First-principles data

When Ti-doped monoclinic ZrO2 (P21/c) with 6.25% of cation sites substituted (clamped to the polar phase's (001) plane at +3% biaxial strain, in its own lowest orientation, one quasi-random Zr30Ti2O64 cell) is calculated with r2SCAN+rVV10, the Bader charge of Ti (average) is 2.34 e, the Bader charge of Zr (average) is 2.68 e and the Bader charge of O (average) is -1.33 e.
When perovskite-type SrTiO3 in which barium replaces 1 of the strontium atoms in 8 formula units (stress-free, space group P1, pseudocubic axes a ≤ b ≤ c, single domain at 0 K and fixed strain) is calculated with DFT (LDA) (remark: the same calculation in r2SCAN+rVV10 missed its lab check; functionals disagree on how polar it is; seems to include a switch that may be irreversible; the cell is polar, so this may be a frozen ferroelectric's response; omits the quantum motion that keeps real SrTiO3 non-polar), the large-signal permittivity along b over ±1 MV/cm is 226, the field-induced polarization at 1 MV/cm along the b axis, for the stiffer field polarity is 15.10 μC/cm2, the energy storage density at 1 MV/cm along b, in the stiffer direction is 5.04 J/cm³, the ΔP_b from 0 to 1 MV/cm (E ∥ b, softer sense) is 24.74 μC/cm2 and the energy-storage density W at E = 1 MV/cm (E ∥ b, softer polarity) is 5.21 J/cm³.
We ran r2SCAN+rVV10 on single Sb atom on freestanding pristine monolayer 1H-MoSe2 (at the transition state for passing through) and found that its structural deformation energy of the sheet is 7.40 eV.
When Ga_Sn in tetragonal rutile SnO2 (charge +1, spin 1, about C2v symmetry, nucleus: Ga with 6 O at 1.90 to 2.21 Å, part of the defect, 2.21 Å from the atom with the most spin) is calculated with r2SCAN on HSE06 geometries (remark: the isotropic part lacks core polarization; in a test radical the isotropic part was over 25% off the all-electron value), the ⁶⁹Ga isotropic hyperfine coupling is -28.6 MHz and the Ga-69 dipolar hyperfine constant A_dip (A∥ = A_iso + 2A_dip) is 0.56 MHz.
We ran DFT (LDA) on polar orthorhombic (Pca21) HfO2 ((011) film at +2% biaxial strain, uniform polarization reversal through the tetragonal structure) (remark: the same calculation in r2SCAN+rVV10 missed its lab check; the tetragonal structure is distorted; real films switch at far lower fields) and found that its intrinsic coercive field from max. dE/dP along the path, forward switching is 17.0 MV/cm and its intrinsic E_c from the steepest slope of the path (backward) is 17.0 MV/cm.
When a Ga atom (neighbours O at 1.87, 1.91 and 1.96 Å; nearest metal Ga at 2.89 Å; 1.64 Å from the defect) with the most spin in its sphere at an O vacancy holding one H (charge 0; as H on metal; the missing O was bonded to 3 In and 1 Ga; nearest metals Ga at 1.6 Å, In at 2.3 Å, In at 2.5 Å, In at 3.6 Å and Ga at 3.8 Å) in amorphous In-Ga-Zn oxide (In:Ga:Zn = 3:1:1) is calculated with DFT-r2SCAN (remark: not checked against measurements; a learned potential made the glass; it may ionize in a larger cell; this method's Ga and In couplings were 30 to 70% too small in two measured radicals; the isotropic part lacks core polarization; this form is never the stable one in HSE06), the ⁶⁹Ga isotropic hyperfine coupling constant is 3467 MHz, the smallest-magnitude principal value of the ⁶⁹Ga hyperfine tensor is 3412 MHz, the ⁶⁹Ga HFC tensor principal value of intermediate magnitude is 3413 MHz and the largest-magnitude principal value of the ⁶⁹Ga hyperfine tensor is 3577 MHz.
When the reaction Ni(tmeda)Cl2* + AlCl2* → Ni(tmeda)Cl* + AlCl3* on Al/Ni-terminated NiAl(110) (tmeda: tetramethylethylenediamine) is calculated with harmonic transition-state theory on optB88-vdW//rev-vdW-DF2 (remark: the same calculation in rev-vdW-DF2 missed its lab check on barriers; the saddle is only one stage's, and another may be higher; a lower minimum lies just before the saddle; DFT didn't follow the whole path), the log10 of the forward rate coefficient in s⁻¹ per surface site at 200 °C, for unit coverages of the reactants is 9.6, the log10 of the forward rate coefficient in s⁻¹ per surface site at 300 °C, for unit coverages of the reactants is 10.0 and the log10 of the forward rate coefficient in s⁻¹ per surface site at 400 °C, for unit coverages of the reactants is 10.4.
When the rupture of the Si–H bond in SiHF2-H on reaction with F⁻ in aqueous medium (3 further explicit waters, etchant at 1 mol/L, associative path) is calculated with r2SCAN-D4/SMD//B3LYP-D4 (remark: this method missed its lab check; the change with temperature is unreliable), the log10(k_Eyring/s⁻¹) per bond at 80 °C with 1 mol/L etchant is 1.9.
We ran rev-vdW-DF2//r2SCAN+rVV10 on the etch step SF4(g) → F (on 1 Al) + SF3 (near the surface, with no covalent bond to it), where the SF3 is held as a cation (SF4 breaking its S-F bond) on bare α-Al2O3(0001) (1.37 nm² cell) (remark: not checked against measurements) and found that its ΔE (separated reactants → product) is -1.77 eV.
We ran r2SCAN+rVV10//rev-vdW-DF2 on the reaction Ru(cyclo[CCHCHCHCH])* → Ru* + cyclo[CCHCHCHCH]* on Al-terminated RuAl(100) (remark: the same calculation in rev-vdW-DF2 missed its lab check; DFT didn't follow the whole path) and found that its E_a from the adsorbed reactant is 1.61 eV.
When the formation of [Au(C3H4N2)(H2O)]⁺ from [Au(H2O)2]⁺ and C3H4N2 in aqueous solution with release of H2O (ligand, in any protonation state: pyrazole) is calculated with PBE0-D3(BJ)/SMD//B3LYP-D4 with 12 explicit outer waters (remark: the same calculation in ωB97M-V/SMD missed its lab check; the method's mean absolute error on like measurements is 2.2 log units), the binding constant expressed as log10 K at 25 °C is 10.1.
We ran rev-vdW-DF2 on surface-bound MoO(OH)Cl2 on (10-11)-oriented hexagonal MoSi2 with silicon termination (remark: some starts fell apart, so it may be short-lived) and found that its Bader charge on the adsorbate (net) is -1.88 e, its adsorption-induced work function change at a coverage of one adsorbate per 1.07 nm² is 0.10 eV and its highest unscaled harmonic adsorbate frequency ω_max is 3475 cm-1.
When the aqueous conversion of [Pb(OH)(H2O)4]⁺ (square pyramidal, singlet) to [Pb(OH)(H2O)5]⁺ (pentagonal pyramidal, singlet) (balanced by liquid water) is calculated with ωB97M-V/SMD//B3LYP-D4 with 12 explicit outer waters and a learned potential's vibrations (remark: not checked against measurements; unsure by about 10 kJ/mol), the standard Gibbs energy change at 25 °C is 5.0 kJ mol⁻¹.
When the vapor-phase elimination of atomic O from SiOBr2 to give SiBr2 is calculated with CCSD(T)//ωB97X-D3(BJ) (remark: not checked against measurements), the BDE at 0 K is 5.46 eV.
When the reaction CH3* + H* → CH4(g) (recombinative desorption) at two neighbouring top atoms (Si-CH3 and Si-H) on 4H-SiC(0001) with all other surface sites terminated by H (0.98 nm² cell) is calculated with RPBE//r2SCAN+rVV10 (remark: not checked against measurements; includes a rearrangement after desorption), the E_des of the gas-phase product is -0.58 eV.
When the wet-etch reaction in which aqueous HF cleaves the P-O bond of PO(OH)2-OPO(OH)2 (a molecular model of phosphosilicate glass) (3 further explicit waters, etchant at 1 mol/L, associative path) is calculated with PBE0-D3(BJ)/SMD//B3LYP-D4 (remark: this method missed its lab check; the change with temperature is unreliable), the log10(k_Eyring/s⁻¹) per bond at 80 °C with 1 mol/L etchant is -0.4.
When SiH3(NiPr2) adsorbed on Si0.5Ge0.5(100)-(2×1), with one H on each dimer atom (coverage 0.82 per nm², intact) is calculated with HSE06-D3//r2SCAN+rVV10 (remark: not checked against measurements; one random arrangement of the alloy), the E_ads (negative for stable adsorption) is -0.60 eV.
When the gas-phase reaction Rh(MeCp)(C2H4)2 + NH3 → Rh(NH2)(C2H4)2 + MeCpH is calculated with transition-state theory on CCSD(T)//PBE0-D3(BJ) (remark: not checked against measurements; the saddle lies below the separated products; the barrier from the reactants' complex may be much higher), the decadic logarithm of the rate per molecule (s⁻¹) at T = 200 °C with 100 Pa of the co-reactant is -16.9, the decadic logarithm of the rate per molecule (s⁻¹) at T = 300 °C with 100 Pa of the co-reactant is -13.6 and the decadic logarithm of the rate per molecule (s⁻¹) at T = 400 °C with 100 Pa of the co-reactant is -11.3.
When the reactant complex (RC) for the addition reaction VOCl3 + NH3 → V(NH2)(OH)Cl3 in the gas phase (singlet) is calculated with ωB97X-D3(BJ), the H–N distance (bond broken in the reaction) is 1.02 Å, the MBO(H–N) for the bond broken during the reaction is 0.96, the r(V–N) for the bond made in the reaction is 2.19 Å, the bond order (Mayer) of the V–N bond formed on going from reactants to products is 0.52, the r(H–O) for the bond made in the reaction is 2.94 Å and the bond order (Mayer) of the H–O bond formed on going from reactants to products is 0.00.
When aluminum-on-zirconium-site plus zirconium monovacancy pair in orthorhombic ZrAl (space group Cmcm, no. 63) is calculated with RPBE (remark: not checked against measurements; its lowest form is Al vacancy plus 2 × Al on Zr's site), the E_b for Al vacancy and 2 × Al on Zr's site (positive = bound) is 0.79 eV.
When H3PO4-mediated aqueous Si–O bond hydrolysis in the Si(NH2)(OH)2-OSiH3 cluster model of SiO_xN_y (3 further explicit waters, etchant at 1 mol/L, associative path) is calculated with PBE0-D3(BJ)/SMD//B3LYP-D4 (remark: this method missed its lab check), the complexation free energy at 25 °C (reactant complex minus separated reactants) is -9.5 kJ mol⁻¹, the Gibbs free energy of the first transition state (Si-O bond formation) relative to the separated reactants at 25 °C is 11.8 kJ mol⁻¹, the ΔG of the first intermediate (adduct) vs. separated reactants at 25 °C is 2.6 kJ mol⁻¹, the Gibbs free energy change from the separated reactants to the second intermediate, an adduct, at 25 °C is -6.6 kJ mol⁻¹, the Gibbs free energy of the third intermediate (adduct) relative to the separated reactants at 25 °C is 15.2 kJ mol⁻¹ and the Gibbs free energy of the fourth transition state (Si-O bond cleavage) relative to the separated reactants at 25 °C is 36.2 kJ mol⁻¹.
When SiH3OH adsorbed on the Mo(111) surface is calculated with detailed balance with unit sticking on r2SCAN+rVV10//rev-vdW-DF2 (remark: the same calculation in rev-vdW-DF2 missed its lab check on binding energies), the log₁₀ of the desorption rate coefficient in s⁻¹ at 200 °C is -5.5, the log₁₀ of the desorption rate coefficient in s⁻¹ at 300 °C is -1.6 and the log₁₀ of the desorption rate coefficient in s⁻¹ at 400 °C is 1.1.
When an O atom (bonded to 4 In; 2.86 Å from the defect) at an O vacancy holding one H (charge -1; as H on metal; the missing O was bonded to 2 In and 2 Ga; nearest metals Ga at 2.0 Å, In at 2.2 Å, In at 2.4 Å, Ga at 2.5 Å and Ga at 3.3 Å) in amorphous In-Ga oxide (In:Ga = 3:1) is calculated with HSE06 on r2SCAN geometries (remark: such values missed their lab check; a learned potential made the glass; it may ionize in a larger cell; metals trap two of the electrons, and in HSE06 such forms are almost never as stable as charge +1; includes a lasting rearrangement of the glass; the sign means little, as η is near 1), the C_Q(¹⁷O) is -1.04 MHz.
We ran HSE06//r2SCAN+rVV10 on the removal of one surface atom as ZnF2(g) on initially bare wurtzite ZnO(10-10), after adsorbing 1.5 HF per nm² (1.34 nm² cell) (remark: not checked against measurements; an upper bound) and found that its removal energy at the easiest site found, with any ligands taken from the surface is 3.24 eV.